Computed values

Calculations on Cd2 Se1 Te3 Zn2 [#38] with hybrid DFT (HSE06) yield a formation energy from the elements of -0.63 eV/atom. Calculations on Bi3 Sb1 Se1 Te5 [#160] with r2SCAN+D3(BJ) yield a formation energy from the elements of -0.25 eV/atom. Calculations on Al1 Au4 Zn2 [#139] with DFT (r2SCAN) yield a formation energy from the elements of -0.24 eV/atom. Calculations on C2 Cr1 Mo2 N2 W1 [#164] with optPBE-vdW yield a formation energy from the elements of -0.31 eV/atom. Calculations on Cu2Mn2TeO6 [C2/m] with SOGGA (remark: not the ground state; doubtful: it includes the strain energy of another functional's geometry) yield a formation energy from the elements of -1.01 eV/atom. With MACE-MPA-0+D3(BJ) (machine-learned potential), we obtain for In4 S3 Se5 [#8] (Cm ordered phase, 40% dissimilar pairs) a formation energy from the elements of -0.44 eV/atom. With RPA@PBEsol, we obtain for Mo1 Nb1 Pt1 Ru1 [#216] (remark: doubtful: it includes the strain energy of another functional's geometry) a formation energy from the elements of -0.02 eV/atom. With mBEEF, we obtain for Hf1 N3 Ti2 [#11] a formation energy from the elements of -1.81 eV/atom. Calculations on P2 Sc3 Sn1 [#194] with SevenNet-l3i5 (machine-learned potential) yield a formation energy from the elements of -1.21 eV/atom. Calculations on Br2 Cs1 I4 Rb1 [#166] with DFT (r2SCAN) yield a formation energy from the elements of -1.05 eV/atom. Calculations on SrLaZn2Si2 [C2/m] with DFT (PBEsol) yield a formation energy from the elements of -0.55 eV/atom. With DFT (r2SCAN), we obtain for Ag1 Mg4 Ni2 Rh1 [#166] a formation energy from the elements of -0.21 eV/atom. Calculations on Cl2 Ge1 Y2 [#166] with vdW-DF-C09 yield a formation energy from the elements of -1.91 eV/atom. With DFT (PBEsol), we obtain for Ca2 In3 Mn1 S8 [#166] a formation energy from the elements of -0.95 eV/atom. With BEEF-vdW, we obtain for Al3 Co4 Zn1 [#123] a formation energy from the elements of -0.46 eV/atom. With BEEF-vdW, we obtain for Pd1 Rh4 Sc5 [#123] (remark: doubtful: it includes the strain energy of another functional's geometry) a formation energy from the elements of -0.99 eV/atom. With AM05, we obtain for ZnCd3S4 [I-42m] (remark: doubtful: it includes the strain energy of another functional's geometry) a formation energy from the elements of -0.61 eV/atom. With PBEsol+D3(BJ), we obtain for C6H12N2O4 [#2] a formation energy from the elements of -0.55 eV/atom. With MACE-MPA-0 (machine-learned potential), we obtain for C4 N1 Ti5 [#71] a formation energy from the elements of -1.07 eV/atom. With MACE-MPA-0 (machine-learned potential), we obtain for As4 Co1 P4 Rh3 [#1] a formation energy from the elements of -0.55 eV/atom. Calculations on As1 Ga6 P3 Sb2 [#156] with PET-MAD-S 1.6 (machine-learned potential) yield a formation energy from the elements of -0.35 eV/atom. With DFT (LDA), we obtain for B2 CaCd [Pm-3m] a formation energy from the elements of -0.41 eV/atom. Calculations on Cu2Se3 [R-3m] with rMS-RPBEl (remark: doubtful: it includes the strain energy of another functional's geometry) yield a formation energy from the elements of 0.11 eV/atom. With GAM, we obtain for Al2 Cu1 Ir2 Mn1 Zr2 [#42] a formation energy from the elements of -0.45 eV/atom. Calculations on At2 Hg1 [#122] with DFT (PBEsol) yield a formation energy from the elements of -0.37 eV/atom. Calculations on Sc6Zn4CdSi [Cmmm] with PET-MAD-S 1.6 (machine-learned potential) yield a formation energy from the elements of -0.46 eV/atom. Calculations on Fe1 Nb1 Ta2 Zr2 [#12] with BLYP (remark: doubtful: it includes the strain energy of another functional's geometry) yield a formation energy from the elements of -0.09 eV/atom. With hybrid DFT (HSE06), we obtain for Al3SbAs2 [P-3m1] (P3m1 order with 33% unlike pairs) (remark: doubtful: it includes the strain energy of another functional's geometry) a formation energy from the elements of -0.19 eV/atom. Calculations on Ba1 Cu2 Si1 [#160] with DFT (PBEsol) yield a formation energy from the elements of -0.25 eV/atom. Calculations on ZrNi2Si2 [I4/mmm] with MS1 yield a formation energy from the elements of -0.75 eV/atom. With AM05, we obtain for Pb1 Se3 Te1 Zn3 [#25] (remark: doubtful: it includes the strain energy of another functional's geometry) a formation energy from the elements of -0.40 eV/atom. Calculations on Al1 Pd1 Tc1 Ti1 [#216] with WC yield a formation energy from the elements of -0.67 eV/atom.